Within r2SCAN, the sodium yttrium indium oxide Na2YInO4 in P2/m (in the unit cell of Na2YBiO4) is found to have a static dielectric constant of 17.3. Within PBEsol, the barium titanium tantalum oxide BaTiTa2O8 in C2/m is found to have a static dielectric constant of 16.5. alpha-B in R-3m (+2.4% biaxial strain in the (0001) plane, other dimensions held) was studied in r2SCAN+D4, where its static dielectric constant equals 9.2. In experiments on unstrained B (β-rhombohedral, R-3m), the static permittivity is 11.55 (DC). Within r2SCAN, the barium titanium nitride BaTiN2 in I-42d (under 10 GPa pressure) is found to have a static dielectric constant of 18.0. the barium palladium oxide BaPdO3 in P63mc (-1.2% [11-20] uniaxial strain) was studied in PBEsol, where its static dielectric constant equals 14.8. Within r2SCAN+D3(BJ)-ATM, K2LiAlH6 in Fm-3m is found to have a static dielectric constant of 8.5. Zn2PBr in I-42d (-1.5% [001] uniaxial strain) was studied in PBEsol, where its static dielectric constant equals 12.7. Au2Al2SSe3 in C2 was studied in PBEsol, where its static dielectric constant equals 12.5. AgAlSTe in Cc was studied in r2SCAN, where its static dielectric constant equals 8.9. Within r2SCAN, Sr2CP2BrI in Cm is found to have a static dielectric constant of 9.3. Within r2SCAN, La4Se3SCl4 in Pm (+1.2% isotropic strain within the (001) plane) is found to have a static dielectric constant of 20.8. Within r2SCAN, the calcium magnesium cadmium oxide CaMg2CdO4 in Cmmm (-1.5% isotropic strain within the (001) plane) is found to have a static dielectric constant of 28.8. Within PBEsol, HfTeF2 in R3m is found to have a static dielectric constant of 17.7. thallous hexafluorophosphate (TlPF6) in R-3m (-0.8% isotropic strain within the (0001) plane) was studied in PBEsol, where its static dielectric constant equals 9.3. Na2MgSiSe4 in I-42m (in the unit cell of Na2CdSiSe4) was studied in PBEsol+D4, where its static dielectric constant equals 12.6. the calcium aluminum sulfide Ca2Al2S5 in Ima2 was studied in r2SCAN, where its static dielectric constant equals 13.8. the barium scandium bismuth oxide Ba2ScBiO6 in Fm-3m was studied in PBEsol, where its static dielectric constant equals 32.8. KCaClBr2 in Cmcm was studied in r2SCAN+D3(BJ), where its static dielectric constant equals 5.9. the lithium aluminum bismuth oxide LiAl2BiO6 in R3 was studied in r2SCAN+D3(BJ), where its static dielectric constant equals 12.1. Within r2SCAN+D3(BJ)-ATM, caesium silver bismuth chloride double perovskite in Fm-3m (-2.4% isotropic strain within the (001) plane) is found to have a static dielectric constant of 10.5. the gallium aluminum arsenide Ga4AlAs5 in I-4 was studied in PBEsol (remark: doubtful), where its static dielectric constant equals 14.8. Within r2SCAN, CsNa2RhCl6 in R-3 (at 8 GPa) is found to have a static dielectric constant of 5.0. InTaO4 in I41/a was studied in r2SCAN, where its static dielectric constant equals 68.4. Within r2SCAN, K3RbGe2As4 in Cm (+2% [100] uniaxial strain, lateral dimensions fixed) (remark: doubtful) is found to have a static dielectric constant of 10.8.